Calculated properties

AuYSi (space group P6_3/mmc), lattice fixed to that of YCuSi / DFT-r2SCAN / bulk modulus 164 GPa
SnBa2O2S2 (space group P2_1/m) / SevenNet-0 (machine-learned potential) / formation energy from the elements -1.86 eV atom⁻¹
hexagonal Mn3Sn (space group P63/mmc) / DFT-HSE06 / magnetic moment per atom 3.07 μ_B/atom
C20H14N2O8 (space group P-1), pressurized to 8 GPa / DD-RSH-CAM / calculated min. direct gap 3.376 eV
PbSnBe2Sb4 (space group I-4) / optPBE-vdW / formation energy from the elements 0.06 eV atom⁻¹
Ga3InN3Sb (space group Cm), lattice fixed to that of InAl3N3Sb / OFR2 / electronic DOS in a window of about ±0.2 eV centered on the Fermi energy 0.388 states/eV per atom
Sr2Ni6Sn (space group C2/m), -1% uniaxial strain along [100] / DFT-HSE06 / V/N 16.7 Å³ per atom
BiNaKFr (space group P-3m1) / DFT-PBEsol / lowest zone-centre optic mode frequency (negative when imaginary) 25.97 cm-1
RbCsBr2I4 (space group R-3m) / DFT (LDA) / V/N 36.3 Å³ per atom
CoAu4Cu3 (space group Pmmm) / DFT-r2SCAN / electronic DOS in a window of about ±0.2 eV centered on the Fermi energy 0.309 states/eV per atom / spin polarization near E_F -20.51 % / max. atomic spin moment m_s 2.161 μ_B
AgCr6Se8 (space group R-3) / DFT-HSE06 / electronic DOS in a window of about ±0.4 eV centered on the Fermi energy 0.301 states/eV per atom
Ti2Cu3Ru (space group Cmmm) / DFT-HSE06 / V/N 13.5 Å³ per atom
Ga2AuRuLa (space group P4/nmm) / r2SCAN+rVV10 / formation energy from the elements -0.57 eV atom⁻¹
PtNiO4 (space group P-3m1), under uniaxial strain of -3% in the [0001] direction, other dimensions fixed / SCAN0 / calculated min. direct gap 2.517 eV
GaSiTe3 (space group C2/m) / r2SCAN+D3(BJ) / volumetric mass density 5.453 g/cm³ / average nearest-neighbour interatomic distance 2.533 Å / lattice constant a 6.868 Å / cell parameter along the b axis 11.91 Å / c lattice constant 7.506 Å / angle β between the conventional lattice vectors a and c 107.5 deg
C4F6 (space group R-3m) / r2SCANh / calculated electronic band gap 7.43 eV